DFT results

MACE-MPA-0+D3(BJ) (machine-learned potential) gives LiNaN2O6 (R-3) a bulk modulus of 39 GPa.
PBE gives ordered Cd0.2Zn0.8Se(100) (I-4m2) (4.1 Å thick) an electron affinity of 3.6 eV.